First-principles data

Q: What does HSE06@PBE give for BaSrPdO3 [Imm2, No. 44] (12 GPa)?
A: The calculated band gap is 2.16 eV.

Task: estimate the GW (G₀W₀@PBE) result for MgHfO3 (magnesium hafnate) [P4mm, No. 99].
Answer: calculated band gap 3.48 eV

Task: estimate the r²SCAN result for PbH2 (lead dihydride) [P4_12_12, No. 92].
Answer: calculated band gap 1.71 eV

Q: What does WC give for AlB5N3P3 [Amm2, No. 38] (6 GPa)?
A: The calculated band gap is 0.00 eV.